tetragonal sodium hexafluorostannate(IV) (space group P42/mnm) / r2SCAN0, of the electrons alone, at long wavelengths / birefringence magnitude: 0.009 / refractive index n: 1.350
Sc2TiO5 (space group Cmcm) / r2SCAN, of the electrons alone, at long wavelengths / birefringence magnitude: 0.065 / refractive index n: 2.107
Pb2Ti3O8 (space group Cm) / r2SCAN, of the electrons alone, at long wavelengths / birefringence magnitude: 0.099 / refractive index n: 2.522
tetragonal Ga2SiS (space group I-42d) / r2SCAN, of the electrons alone, at long wavelengths / birefringence magnitude: 0.123 / refractive index n: 3.192
monoclinic nitryl tetranitratoaurate (space group P21/c) / r2SCANh, of the electrons alone, at long wavelengths / birefringence magnitude: 0.139 / refractive index n: 1.630
BaCaTe4 (space group P4/nbm) / HSE06, of the electrons alone, at long wavelengths / birefringence magnitude: 0.629 / refractive index n: 2.821
orthorhombic Pb3CrO6 (space group Cmc21) / r2SCAN, of the electrons alone, at long wavelengths / birefringence magnitude: 0.156 / refractive index n: 2.304
orthorhombic Co2Mn3O8 (space group Pmn21) / HSE06, on the structure from r2SCAN, of the electrons alone, at long wavelengths / birefringence magnitude: 0.435 / refractive index n: 2.563